Relaxed structures from a DFT study of Fe at the coincidence interface of Mo(110) with Ti-terminated TiN(111)

They can include metastable forms and reference structures, such as a clean host or a free molecule. Learned potentials proposed many of the starting structures, and made any amorphous part.

A periodic cell (FeMo83N39Ti52, net moment 2.6 μB), relaxed in r2SCAN with the first 40 atoms held:
175
Lattice="7.2762 2.5725 0 -1.819 12.8626 0 1.4082 1.3979 23.1221" pbc="T T T"
N 3.259 3.461 18.85
N 6.189 3.461 18.849
N 0.016 13.747 18.849
N 1.681 6.017 18.855
N 4.643 6.024 18.851
N 7.595 6.029 18.851
N 3.031 8.578 18.867
N 5.992 8.583 18.862
N 7.358 11.148 18.868
N 1.496 11.155 18.86
N 4.421 11.15 18.865
N 2.935 13.741 18.851
N 5.852 13.734 18.855
Ti 1.846 2.611 20.042
Ti 4.768 2.605 20.049
Ti 3.209 5.189 20.025
Ti 6.176 5.189 20.032
Ti 1.546 7.737 20.031
Ti 4.521 7.745 20.024
Ti 7.502 7.755 20.022
Ti 2.92 10.304 20.05
Ti 5.861 10.306 20.041
Ti -0.001 10.304 20.053
Ti 1.472 12.885 20.053
Ti 4.369 12.88 20.054
Ti 5.852 15.462 20.052
Mo 3.229 3.897 22.427
Mo 5.931 3.897 22.409
Mo 2.426 6.517 22.389
Mo 5.132 6.501 22.402
Mo 7.82 6.482 22.423
Mo 1.534 9.121 22.399
Mo 4.26 9.118 22.399
Mo 6.982 9.105 22.392
Mo 0.562 11.66 22.371
Mo 3.323 11.675 22.378
Mo 6.073 11.687 22.39
Mo -0.437 14.193 22.389
Mo 2.311 14.204 22.375
Mo 5.072 14.217 22.37
Mo 0.957 1.243 1.499
Mo 0.059 3.823 1.526
Mo 2.779 3.821 1.521
Mo 5.503 3.819 1.507
Mo 1.898 6.395 1.511
Mo 4.617 6.397 1.525
Mo 0.982 8.975 1.476
Mo 3.716 8.973 1.483
Mo 6.448 8.97 1.497
Mo 0.055 11.543 1.469
Mo 2.788 11.547 1.469
Mo 5.523 11.55 1.47
Mo 1.868 14.107 1.487
Mo 4.598 14.111 1.477
Mo 1.885 2.536 3.728
Mo 4.611 2.535 3.726
Mo 0.973 5.112 3.731
Mo 3.705 5.109 3.733
Mo 6.435 5.107 3.734
Mo 0.065 7.684 3.712
Mo 2.79 7.687 3.721
Mo 5.519 7.685 3.724
Mo -0.844 10.256 3.706
Mo 1.886 10.257 3.707
Mo 4.615 10.257 3.709
Mo 0.97 12.828 3.712
Mo 3.702 12.829 3.707
Mo 5.518 15.401 3.716
Mo 0.975 8.975 5.941
Mo 3.708 8.975 5.948
Mo 2.796 11.548 5.942
Mo 5.525 11.547 5.939
Mo 0.987 1.247 5.973
Mo 0.066 3.826 5.964
Mo 2.795 3.825 5.968
Mo 5.527 3.824 5.97
Mo 1.887 6.4 5.956
Mo 4.613 6.399 5.961
Mo 6.431 8.977 5.958
Mo 0.07 11.545 5.951
Mo 1.892 14.116 5.958
Mo 4.622 14.117 5.952
Mo 1.897 2.536 8.2
Mo 4.632 2.54 8.197
Mo 0.965 5.109 8.188
Mo 3.701 5.108 8.197
Mo 6.437 5.107 8.199
Mo 0.055 7.688 8.152
Mo 2.78 7.688 8.167
Mo 5.51 7.686 8.179
Mo -0.822 10.262 8.164
Mo 1.9 10.258 8.159
Mo 4.591 10.281 8.173
Mo 1.024 12.822 8.201
Mo 3.735 12.847 8.16
Mo 5.548 15.406 8.196
Mo 1.033 1.257 10.411
Mo 2.776 3.817 10.409
Mo 5.545 3.825 10.414
Mo 1.823 6.365 10.383
Mo 4.561 6.358 10.389
Mo 7.3 6.374 10.4
Mo 0.968 8.997 10.391
Mo 3.661 8.957 10.39
Mo 6.381 8.95 10.387
Mo 0.163 11.583 10.377
Fe 2.846 11.602 10.37
Mo 5.529 11.559 10.376
Mo 1.972 14.141 10.393
Mo 4.69 14.126 10.394
Ti 1.808 2.597 12.726
Ti 4.703 2.589 12.723
Ti 0.343 5.177 12.733
Ti 3.273 5.176 12.728
Ti 6.184 5.173 12.728
Ti 4.666 7.75 12.74
Ti 3.004 10.302 12.715
Ti 1.413 12.873 12.708
Ti 4.364 12.872 12.746
Ti 5.785 15.454 12.731
Ti 1.698 7.745 12.753
Ti 0.026 10.295 12.757
Ti 5.993 10.306 12.759
N 3.254 1.733 13.924
N 1.775 4.327 13.916
N 4.697 4.321 13.921
N 7.613 4.314 13.927
N 0.222 6.9 13.915
N 3.176 6.906 13.909
N 6.118 6.905 13.911
N 1.572 9.466 13.916
N 4.526 9.472 13.911
N 0.007 12.022 13.93
N 2.939 12.023 13.903
N 5.888 12.026 13.936
N 4.358 14.593 13.931
Ti 3.223 3.463 15.126
Ti 6.146 3.455 15.126
Ti 1.701 6.046 15.131
Ti 4.637 6.044 15.129
Ti 7.57 6.039 15.128
Ti 0.135 8.605 15.137
Ti 3.084 8.614 15.13
Ti 6.033 8.615 15.133
Ti 1.516 11.17 15.12
Ti 4.454 11.171 15.126
Ti -0.02 13.743 15.123
Ti 2.907 13.737 15.119
Ti 5.845 13.739 15.132
N 1.791 2.597 16.383
N 4.719 2.596 16.386
N 3.197 5.169 16.381
N 6.135 5.17 16.381
N 1.628 7.742 16.389
N 4.579 7.742 16.383
N 7.527 7.742 16.381
N 0.067 10.312 16.395
N 3.005 10.313 16.393
N 5.953 10.314 16.392
N 1.476 12.883 16.391
N 4.404 12.882 16.393
N 5.826 15.458 16.39
Ti 1.748 4.311 17.646
Ti 3.122 6.874 17.64
Ti 6.074 6.879 17.643
Ti 1.562 9.438 17.647
Ti 4.502 9.438 17.643
Ti 7.448 9.44 17.643
Ti 2.974 12.016 17.649
Ti 5.902 12.011 17.649
Ti 4.692 4.314 17.651
Ti 7.632 4.314 17.654
Ti 0.048 12.021 17.651
Ti 1.47 14.602 17.653
Ti 4.397 14.598 17.654

A periodic cell (FeMo83N39Ti52, net moment 2.7 μB), relaxed in r2SCAN with the first 40 atoms held:
175
Lattice="7.2762 2.5725 0 -1.819 12.8626 0 1.4082 1.3979 23.1221" pbc="T T T"
N 3.259 3.461 18.85
N 6.189 3.461 18.849
N 0.016 13.747 18.849
N 1.681 6.017 18.855
N 4.643 6.024 18.851
N 7.595 6.029 18.851
N 3.031 8.578 18.867
N 5.992 8.583 18.862
N 7.358 11.148 18.868
N 1.496 11.155 18.86
N 4.421 11.15 18.865
N 2.935 13.741 18.851
N 5.852 13.734 18.855
Ti 1.846 2.611 20.042
Ti 4.768 2.605 20.049
Ti 3.209 5.189 20.025
Ti 6.176 5.189 20.032
Ti 1.546 7.737 20.031
Ti 4.521 7.745 20.024
Ti 7.502 7.755 20.022
Ti 2.92 10.304 20.05
Ti 5.861 10.306 20.041
Ti -0.001 10.304 20.053
Ti 1.472 12.885 20.053
Ti 4.369 12.88 20.054
Ti 5.852 15.462 20.052
Mo 3.229 3.897 22.427
Mo 5.931 3.897 22.409
Mo 2.426 6.517 22.389
Mo 5.132 6.501 22.402
Mo 7.82 6.482 22.423
Mo 1.534 9.121 22.399
Mo 4.26 9.118 22.399
Mo 6.982 9.105 22.392
Mo 0.562 11.66 22.371
Mo 3.323 11.675 22.378
Mo 6.073 11.687 22.39
Mo -0.437 14.193 22.389
Mo 2.311 14.204 22.375
Mo 5.072 14.217 22.37
Mo 0.955 1.243 1.498
Mo 0.055 3.822 1.526
Mo 2.775 3.821 1.521
Mo 5.501 3.818 1.508
Mo 1.895 6.393 1.511
Mo 4.615 6.395 1.524
Mo 0.98 8.973 1.476
Mo 3.715 8.97 1.483
Mo 6.446 8.968 1.498
Mo 0.052 11.542 1.469
Mo 2.786 11.545 1.469
Mo 5.521 11.548 1.469
Mo 1.866 14.106 1.486
Mo 4.595 14.111 1.478
Mo 1.878 2.533 3.727
Mo 4.603 2.536 3.724
Mo 0.97 5.109 3.734
Mo 3.699 5.107 3.734
Mo 6.428 5.106 3.733
Mo 0.062 7.683 3.712
Mo 2.788 7.682 3.72
Mo 5.516 7.682 3.727
Mo -0.847 10.253 3.703
Mo 1.883 10.254 3.704
Mo 4.612 10.253 3.71
Mo 0.964 12.827 3.71
Mo 3.697 12.826 3.704
Mo 5.511 15.397 3.714
Mo 0.976 8.962 5.949
Mo 3.699 8.964 5.947
Mo 0.062 11.543 5.944
Mo 2.787 11.543 5.94
Mo 5.516 11.54 5.94
Mo 0.971 1.258 5.969
Mo 0.06 3.825 5.969
Mo 2.788 3.825 5.969
Mo 5.521 3.824 5.965
Mo 1.877 6.396 5.957
Mo 4.605 6.394 5.961
Mo 6.43 8.966 5.951
Mo 1.885 14.116 5.957
Mo 4.614 14.116 5.95
Mo 1.887 10.252 8.146
Mo 4.602 10.252 8.143
Mo 1.886 2.538 8.205
Mo 4.62 2.543 8.194
Mo 0.957 5.106 8.198
Mo 3.687 5.099 8.189
Mo 6.406 5.119 8.216
Mo 0.045 7.678 8.158
Mo 2.791 7.659 8.199
Mo 5.498 7.681 8.19
Mo -0.832 10.257 8.151
Mo 0.986 12.837 8.174
Mo 3.715 12.834 8.164
Mo 5.532 15.408 8.187
Mo 1.034 1.284 10.41
Mo 5.546 3.838 10.408
Mo 2.807 3.854 10.415
Fe 4.555 6.338 10.417
Mo 1.811 6.357 10.393
Mo 7.286 6.368 10.4
Mo 0.913 8.95 10.395
Mo 3.62 8.936 10.399
Mo 6.32 8.893 10.389
Mo 5.499 11.544 10.373
Mo 0.132 11.579 10.364
Mo 2.817 11.577 10.357
Mo 4.7 14.149 10.383
Mo 1.961 14.152 10.401
Ti 1.812 2.6 12.723
Ti 4.71 2.6 12.723
Ti 0.345 5.178 12.73
Ti 3.264 5.184 12.736
Ti 6.187 5.178 12.714
Ti 4.663 7.745 12.718
Ti 1.424 12.876 12.734
Ti 4.357 12.869 12.742
Ti 5.787 15.453 12.727
Ti 1.699 7.749 12.762
Ti 0.039 10.295 12.753
Ti 3.018 10.295 12.751
Ti 6.005 10.304 12.753
N 3.258 1.74 13.927
N 1.778 4.328 13.914
N 4.698 4.323 13.921
N 7.615 4.318 13.923
N 0.225 6.9 13.913
N 3.179 6.907 13.904
N 6.12 6.907 13.903
N 1.574 9.463 13.928
N 4.538 9.462 13.911
N 0.01 12.022 13.93
N 2.945 12.022 13.928
N 5.891 12.025 13.927
N 4.36 14.596 13.93
Ti 3.223 3.463 15.126
Ti 6.148 3.461 15.123
Ti 1.704 6.044 15.13
Ti 4.64 6.046 15.121
Ti 7.572 6.042 15.123
Ti 0.136 8.604 15.139
Ti 3.091 8.606 15.132
Ti 6.034 8.614 15.127
Ti 1.515 11.168 15.13
Ti 4.461 11.173 15.133
Ti -0.019 13.743 15.124
Ti 2.911 13.742 15.123
Ti 5.847 13.741 15.127
N 1.792 2.599 16.383
N 4.721 2.598 16.386
N 3.199 5.171 16.38
N 6.136 5.172 16.379
N 1.629 7.741 16.391
N 4.581 7.74 16.383
N 7.529 7.742 16.382
N 0.066 10.312 16.397
N 3.008 10.311 16.396
N 5.955 10.311 16.393
N 1.477 12.885 16.393
N 4.407 12.882 16.395
N 5.827 15.459 16.389
Ti 1.747 4.311 17.647
Ti 4.693 4.314 17.65
Ti 3.122 6.874 17.641
Ti 6.074 6.879 17.642
Ti 1.563 9.438 17.648
Ti 4.503 9.437 17.644
Ti 7.448 9.44 17.643
Ti 5.904 12.012 17.65
Ti 7.632 4.315 17.652
Ti 0.048 12.021 17.652
Ti 2.974 12.017 17.651
Ti 1.47 14.603 17.654
Ti 4.398 14.598 17.653

A periodic cell (FeMo83N39Ti52, net moment 2.6 μB), relaxed in r2SCAN with the first 40 atoms held:
175
Lattice="7.2762 2.5725 0 -1.819 12.8626 0 1.4082 1.3979 23.1221" pbc="T T T"
N 3.259 3.461 18.85
N 6.189 3.461 18.849
N 0.016 13.747 18.849
N 1.681 6.017 18.855
N 4.643 6.024 18.851
N 7.595 6.029 18.851
N 3.031 8.578 18.867
N 5.992 8.583 18.862
N 7.358 11.148 18.868
N 1.496 11.155 18.86
N 4.421 11.15 18.865
N 2.935 13.741 18.851
N 5.852 13.734 18.855
Ti 1.846 2.611 20.042
Ti 4.768 2.605 20.049
Ti 3.209 5.189 20.025
Ti 6.176 5.189 20.032
Ti 1.546 7.737 20.031
Ti 4.521 7.745 20.024
Ti 7.502 7.755 20.022
Ti 2.92 10.304 20.05
Ti 5.861 10.306 20.041
Ti -0.001 10.304 20.053
Ti 1.472 12.885 20.053
Ti 4.369 12.88 20.054
Ti 5.852 15.462 20.052
Mo 3.229 3.897 22.427
Mo 5.931 3.897 22.409
Mo 2.426 6.517 22.389
Mo 5.132 6.501 22.402
Mo 7.82 6.482 22.423
Mo 1.534 9.121 22.399
Mo 4.26 9.118 22.399
Mo 6.982 9.105 22.392
Mo 0.562 11.66 22.371
Mo 3.323 11.675 22.378
Mo 6.073 11.687 22.39
Mo -0.437 14.193 22.389
Mo 2.311 14.204 22.375
Mo 5.072 14.217 22.37
Mo 0.951 1.243 1.498
Mo 0.053 3.822 1.528
Mo 2.772 3.821 1.519
Mo 5.497 3.817 1.509
Mo 1.89 6.396 1.513
Mo 4.61 6.395 1.523
Mo 0.976 8.974 1.475
Mo 3.711 8.972 1.484
Mo 6.442 8.968 1.495
Mo 0.048 11.542 1.47
Mo 2.781 11.547 1.468
Mo 5.517 11.548 1.472
Mo 1.862 14.107 1.487
Mo 4.593 14.11 1.475
Mo 1.873 2.534 3.731
Mo 4.599 2.536 3.722
Mo 0.962 5.11 3.73
Mo 3.694 5.108 3.733
Mo 6.423 5.108 3.731
Mo 0.052 7.685 3.716
Mo 2.779 7.685 3.72
Mo 5.507 7.685 3.727
Mo -0.855 10.256 3.705
Mo 1.875 10.256 3.705
Mo 4.603 10.255 3.707
Mo 0.959 12.828 3.712
Mo 3.689 12.828 3.708
Mo 5.505 15.399 3.717
Mo 0.96 8.975 5.944
Mo 0.052 11.546 5.945
Mo 2.779 11.545 5.94
Mo 5.503 11.547 5.939
Mo 0.963 1.252 5.962
Mo 0.048 3.824 5.965
Mo 2.779 3.823 5.969
Mo 5.513 3.818 5.975
Mo 1.869 6.398 5.957
Mo 4.596 6.397 5.96
Mo 3.684 8.977 5.954
Mo 6.418 8.972 5.952
Mo 1.876 14.115 5.957
Mo 4.603 14.115 5.956
Mo 4.588 10.26 8.147
Mo 1.876 2.535 8.199
Mo 4.612 2.539 8.201
Mo 0.946 5.108 8.191
Mo 3.68 5.105 8.195
Mo 6.416 5.105 8.2
Mo 0.035 7.688 8.155
Mo 2.758 7.688 8.168
Mo 5.486 7.684 8.18
Mo -0.847 10.257 8.165
Mo 1.849 10.281 8.176
Mo 0.981 12.845 8.166
Mo 3.702 12.835 8.173
Mo 5.544 15.392 8.207
Mo 1.01 1.265 10.402
Mo 2.76 3.811 10.411
Mo 5.522 3.816 10.412
Mo 1.804 6.354 10.384
Mo 4.533 6.364 10.391
Mo 7.274 6.376 10.401
Mo 6.351 8.941 10.386
Mo 0.918 8.972 10.391
Mo 3.633 8.96 10.395
Fe 0.111 11.607 10.371
Mo 2.8 11.57 10.368
Mo 5.514 11.583 10.376
Mo 1.921 14.114 10.405
Mo 4.688 14.152 10.388
Ti 1.806 2.59 12.721
Ti 4.704 2.592 12.727
Ti 0.35 5.174 12.732
Ti 3.274 5.174 12.729
Ti 6.183 5.171 12.725
Ti 1.712 7.745 12.749
Ti 4.679 7.745 12.742
Ti 0.052 10.298 12.714
Ti 1.439 12.873 12.739
Ti 4.361 12.871 12.743
Ti 5.782 15.449 12.711
Ti 3.034 10.295 12.765
Ti 6.012 10.307 12.756
N 3.26 1.731 13.927
N 1.778 4.324 13.917
N 4.698 4.318 13.922
N 7.616 4.31 13.922
N 0.232 6.902 13.911
N 3.183 6.904 13.91
N 6.125 6.902 13.914
N 1.578 9.464 13.919
N 4.547 9.466 13.921
N 0.012 12.019 13.903
N 2.953 12.022 13.936
N 5.904 12.032 13.918
N 4.362 14.594 13.929
Ti 3.224 3.457 15.126
Ti 6.152 3.456 15.123
Ti 1.704 6.043 15.131
Ti 4.642 6.04 15.13
Ti 7.575 6.036 15.127
Ti 0.143 8.608 15.131
Ti 3.094 8.61 15.137
Ti 6.04 8.616 15.133
Ti 1.515 11.167 15.124
Ti 4.469 11.174 15.134
Ti -0.017 13.739 15.119
Ti 2.917 13.738 15.129
Ti 5.858 13.74 15.116
N 1.794 2.596 16.384
N 4.722 2.596 16.387
N 3.2 5.168 16.381
N 6.138 5.169 16.381
N 1.632 7.741 16.388
N 4.583 7.74 16.385
N 7.533 7.739 16.382
N 0.069 10.312 16.394
N 3.012 10.313 16.394
N 5.96 10.313 16.392
N 1.478 12.883 16.391
N 4.412 12.884 16.394
N 5.829 15.456 16.389
Ti 1.749 4.311 17.647
Ti 3.123 6.874 17.643
Ti 6.076 6.878 17.642
Ti 1.564 9.438 17.646
Ti 4.504 9.437 17.646
Ti 7.45 9.441 17.643
Ti 5.905 12.013 17.648
Ti 4.694 4.313 17.651
Ti 7.633 4.313 17.652
Ti 0.049 12.02 17.65
Ti 2.975 12.015 17.651
Ti 1.47 14.602 17.654
Ti 4.4 14.598 17.652

A periodic cell (FeMo83N39Ti52, net moment 2.7 μB), relaxed in r2SCAN with the first 40 atoms held:
175
Lattice="7.2762 2.5725 0 -1.819 12.8626 0 1.4082 1.3979 23.1221" pbc="T T T"
N 3.259 3.461 18.85
N 6.189 3.461 18.849
N 0.016 13.747 18.849
N 1.681 6.017 18.855
N 4.643 6.024 18.851
N 7.595 6.029 18.851
N 3.031 8.578 18.867
N 5.992 8.583 18.862
N 7.358 11.148 18.868
N 1.496 11.155 18.86
N 4.421 11.15 18.865
N 2.935 13.741 18.851
N 5.852 13.734 18.855
Ti 1.846 2.611 20.042
Ti 4.768 2.605 20.049
Ti 3.209 5.189 20.025
Ti 6.176 5.189 20.032
Ti 1.546 7.737 20.031
Ti 4.521 7.745 20.024
Ti 7.502 7.755 20.022
Ti 2.92 10.304 20.05
Ti 5.861 10.306 20.041
Ti -0.001 10.304 20.053
Ti 1.472 12.885 20.053
Ti 4.369 12.88 20.054
Ti 5.852 15.462 20.052
Mo 3.229 3.897 22.427
Mo 5.931 3.897 22.409
Mo 2.426 6.517 22.389
Mo 5.132 6.501 22.402
Mo 7.82 6.482 22.423
Mo 1.534 9.121 22.399
Mo 4.26 9.118 22.399
Mo 6.982 9.105 22.392
Mo 0.562 11.66 22.371
Mo 3.323 11.675 22.378
Mo 6.073 11.687 22.39
Mo -0.437 14.193 22.389
Mo 2.311 14.204 22.375
Mo 5.072 14.217 22.37
Mo 0.952 1.242 1.496
Mo 0.052 3.822 1.528
Mo 2.772 3.82 1.52
Mo 5.498 3.818 1.509
Mo 1.891 6.394 1.512
Mo 4.61 6.395 1.523
Mo 0.977 8.973 1.475
Mo 3.712 8.97 1.486
Mo 6.442 8.966 1.496
Mo 0.049 11.541 1.471
Mo 2.782 11.546 1.467
Mo 5.518 11.546 1.471
Mo 1.861 14.107 1.488
Mo 4.592 14.109 1.476
Mo 1.872 2.534 3.731
Mo 4.598 2.533 3.721
Mo 0.962 5.108 3.732
Mo 3.693 5.107 3.733
Mo 6.421 5.105 3.73
Mo 0.055 7.682 3.714
Mo 2.781 7.681 3.722
Mo 5.509 7.682 3.73
Mo -0.853 10.252 3.702
Mo 1.877 10.252 3.707
Mo 4.605 10.255 3.707
Mo 0.958 12.825 3.709
Mo 3.692 12.825 3.705
Mo 5.504 15.398 3.717
Mo 0.96 8.964 5.944
Mo 3.692 8.965 5.946
Mo 0.052 11.541 5.944
Mo 2.778 11.54 5.94
Mo 5.512 11.535 5.947
Mo 4.603 14.114 5.949
Mo 0.964 1.252 5.964
Mo 0.049 3.824 5.967
Mo 2.78 3.823 5.966
Mo 5.505 3.83 5.974
Mo 1.869 6.393 5.957
Mo 4.598 6.396 5.966
Mo 6.417 8.968 5.951
Mo 1.877 14.114 5.956
Mo 4.589 10.25 8.146
Mo 1.873 10.252 8.143
Mo 1.875 2.537 8.198
Mo 4.608 2.54 8.194
Mo 0.938 5.097 8.184
Mo 3.655 5.118 8.215
Mo 6.414 5.106 8.207
Mo 0.055 7.658 8.187
Mo 2.754 7.681 8.183
Mo 5.486 7.679 8.189
Mo -0.846 10.254 8.153
Mo 0.973 12.834 8.174
Mo 3.705 12.831 8.162
Mo 5.52 15.406 8.184
Mo 1.015 1.277 10.41
Mo 2.767 3.822 10.402
Mo 5.533 3.842 10.412
Fe 1.795 6.334 10.418
Mo 4.521 6.356 10.395
Mo 7.309 6.41 10.408
Mo 3.584 8.903 10.396
Mo 6.338 8.93 10.389
Mo 0.886 8.952 10.397
Mo 5.474 11.538 10.379
Mo 0.11 11.582 10.362
Mo 2.799 11.561 10.356
Mo 1.951 14.14 10.398
Mo 4.681 14.149 10.381
Ti 1.812 2.603 12.722
Ti 4.706 2.594 12.726
Ti 0.339 5.183 12.742
Ti 3.276 5.179 12.71
Ti 6.188 5.175 12.724
Ti 1.711 7.741 12.727
Ti 4.683 7.75 12.742
Ti 0.047 10.291 12.749
Ti 1.424 12.873 12.733
Ti 4.362 12.868 12.744
Ti 5.787 15.452 12.729
Ti 3.03 10.295 12.755
Ti 6.015 10.31 12.761
N 3.259 1.737 13.928
N 1.778 4.327 13.917
N 4.698 4.324 13.918
N 7.617 4.317 13.925
N 0.234 6.904 13.909
N 3.186 6.906 13.901
N 6.128 6.902 13.913
N 1.58 9.456 13.918
N 4.545 9.468 13.916
N 0.012 12.019 13.929
N 2.948 12.021 13.927
N 5.898 12.029 13.929
N 4.361 14.595 13.93
Ti 3.224 3.465 15.123
Ti 6.151 3.457 15.125
Ti 1.707 6.046 15.123
Ti 4.641 6.043 15.123
Ti 7.573 6.039 15.128
Ti 0.145 8.602 15.134
Ti 3.091 8.61 15.13
Ti 6.042 8.616 15.133
Ti 1.517 11.169 15.129
Ti 4.466 11.171 15.136
Ti -0.017 13.744 15.123
Ti 2.913 13.739 15.124
Ti 5.851 13.739 15.127
N 1.794 2.598 16.383
N 4.721 2.597 16.386
N 3.2 5.171 16.378
N 6.138 5.171 16.381
N 1.633 7.739 16.387
N 4.583 7.741 16.384
N 7.534 7.742 16.381
N 0.069 10.31 16.396
N 3.011 10.311 16.395
N 5.958 10.313 16.395
N 1.479 12.883 16.393
N 4.409 12.884 16.396
N 5.828 15.458 16.39
Ti 1.749 4.311 17.646
Ti 4.694 4.314 17.649
Ti 3.123 6.873 17.64
Ti 6.075 6.879 17.643
Ti 1.564 9.438 17.647
Ti 4.503 9.437 17.646
Ti 7.449 9.441 17.642
Ti 5.905 12.013 17.65
Ti 7.633 4.314 17.654
Ti 0.048 12.021 17.652
Ti 2.975 12.015 17.651
Ti 1.471 14.602 17.654
Ti 4.398 14.598 17.654

A periodic cell (FeMo83N39Ti52, net moment 2.5 μB), relaxed in r2SCAN with the first 40 atoms held:
175
Lattice="7.2762 2.5725 0 -1.819 12.8626 0 1.4082 1.3979 23.1221" pbc="T T T"
N 3.259 3.461 18.85
N 6.189 3.461 18.849
N 0.016 13.747 18.849
N 1.681 6.017 18.855
N 4.643 6.024 18.851
N 7.595 6.029 18.851
N 3.031 8.578 18.867
N 5.992 8.583 18.862
N 7.358 11.148 18.868
N 1.496 11.155 18.86
N 4.421 11.15 18.865
N 2.935 13.741 18.851
N 5.852 13.734 18.855
Ti 1.846 2.611 20.042
Ti 4.768 2.605 20.049
Ti 3.209 5.189 20.025
Ti 6.176 5.189 20.032
Ti 1.546 7.737 20.031
Ti 4.521 7.745 20.024
Ti 7.502 7.755 20.022
Ti 2.92 10.304 20.05
Ti 5.861 10.306 20.041
Ti -0.001 10.304 20.053
Ti 1.472 12.885 20.053
Ti 4.369 12.88 20.054
Ti 5.852 15.462 20.052
Mo 3.229 3.897 22.427
Mo 5.931 3.897 22.409
Mo 2.426 6.517 22.389
Mo 5.132 6.501 22.402
Mo 7.82 6.482 22.423
Mo 1.534 9.121 22.399
Mo 4.26 9.118 22.399
Mo 6.982 9.105 22.392
Mo 0.562 11.66 22.371
Mo 3.323 11.675 22.378
Mo 6.073 11.687 22.39
Mo -0.437 14.193 22.389
Mo 2.311 14.204 22.375
Mo 5.072 14.217 22.37
Mo 0.963 1.245 1.497
Mo 0.065 3.825 1.528
Mo 2.785 3.822 1.519
Mo 5.511 3.819 1.51
Mo 1.904 6.397 1.511
Mo 4.625 6.397 1.523
Mo 0.987 8.977 1.474
Mo 3.722 8.974 1.484
Mo 6.453 8.971 1.495
Mo 0.06 11.544 1.471
Mo 2.794 11.548 1.468
Mo 5.529 11.55 1.471
Mo 1.873 14.108 1.488
Mo 4.604 14.112 1.477
Mo 1.896 2.536 3.731
Mo 4.62 2.538 3.723
Mo 0.984 5.112 3.728
Mo 3.715 5.111 3.733
Mo 6.445 5.109 3.733
Mo 0.076 7.686 3.714
Mo 2.802 7.686 3.717
Mo 5.529 7.687 3.726
Mo -0.832 10.258 3.704
Mo 1.897 10.258 3.707
Mo 4.625 10.259 3.71
Mo 0.981 12.83 3.71
Mo 3.712 12.83 3.707
Mo 5.528 15.4 3.72
Mo 0.994 8.976 5.94
Mo 3.722 8.976 5.943
Mo 0.087 11.547 5.947
Mo 2.812 11.548 5.946
Mo 5.539 11.55 5.94
Mo 0.999 1.253 5.966
Mo 0.081 3.829 5.965
Mo 2.81 3.827 5.967
Mo 5.541 3.827 5.969
Mo 1.899 6.406 5.962
Mo 4.63 6.402 5.96
Mo 6.454 8.976 5.951
Mo 1.914 14.112 5.967
Mo 4.636 14.119 5.953
Mo 1.915 2.538 8.199
Mo 4.649 2.541 8.197
Mo 0.986 5.112 8.187
Mo 3.719 5.109 8.194
Mo 6.455 5.11 8.2
Mo 0.057 7.708 8.174
Mo 2.8 7.69 8.161
Mo 5.527 7.688 8.178
Mo -0.793 10.274 8.155
Mo 1.923 10.264 8.154
Mo 4.641 10.26 8.156
Mo 1.023 12.838 8.187
Mo 3.775 12.824 8.192
Mo 5.565 15.409 8.191
Mo 1.053 1.268 10.413
Mo 2.798 3.815 10.409
Mo 5.558 3.832 10.413
Mo 1.853 6.375 10.381
Mo 4.576 6.37 10.387
Mo 7.324 6.369 10.397
Mo 6.408 8.946 10.382
Mo 0.986 8.974 10.387
Mo 3.709 8.99 10.398
Mo 0.164 11.561 10.38
Mo 2.893 11.581 10.369
Fe 5.569 11.588 10.381
Mo 1.992 14.133 10.405
Mo 4.738 14.152 10.378
Ti 1.809 2.599 12.728
Ti 4.705 2.596 12.726
Ti 0.334 5.179 12.731
Ti 3.269 5.18 12.728
Ti 6.184 5.176 12.727
Ti 4.656 7.752 12.745
Ti 5.968 10.308 12.717
Ti 1.418 12.88 12.737
Ti 4.335 12.871 12.71
Ti 5.784 15.451 12.725
Ti 1.68 7.744 12.752
Ti 0.03 10.299 12.755
Ti 2.982 10.296 12.767
N 3.252 1.739 13.931
N 1.769 4.332 13.914
N 4.694 4.324 13.92
N 7.612 4.316 13.926
N 0.202 6.907 13.903
N 3.168 6.906 13.911
N 6.114 6.908 13.91
N 1.557 9.459 13.934
N 4.522 9.472 13.912
N 0.003 12.021 13.933
N 2.935 12.025 13.931
N 5.875 12.029 13.902
N 4.352 14.592 13.925
Ti 3.219 3.465 15.127
Ti 6.145 3.461 15.126
Ti 1.693 6.046 15.129
Ti 4.634 6.046 15.129
Ti 7.566 6.042 15.127
Ti 0.12 8.604 15.127
Ti 3.079 8.61 15.138
Ti 6.025 8.619 15.128
Ti 1.504 11.169 15.135
Ti 4.455 11.175 15.123
Ti -0.026 13.743 15.127
Ti 2.906 13.741 15.122
Ti 5.837 13.737 15.119
N 1.789 2.599 16.383
N 4.717 2.597 16.386
N 3.192 5.172 16.38
N 6.133 5.171 16.381
N 1.622 7.742 16.388
N 4.575 7.743 16.385
N 7.524 7.744 16.38
N 0.059 10.31 16.395
N 3.004 10.313 16.396
N 5.947 10.313 16.39
N 1.474 12.885 16.394
N 4.403 12.882 16.393
N 5.823 15.458 16.389
Ti 1.746 4.312 17.647
Ti 3.12 6.873 17.642
Ti 6.072 6.88 17.641
Ti 1.559 9.436 17.648
Ti 4.5 9.438 17.646
Ti 7.445 9.441 17.641
Ti 5.902 12.012 17.648
Ti 4.692 4.314 17.65
Ti 7.63 4.315 17.654
Ti 0.045 12.02 17.653
Ti 2.972 12.016 17.651
Ti 1.468 14.603 17.655
Ti 4.397 14.598 17.652
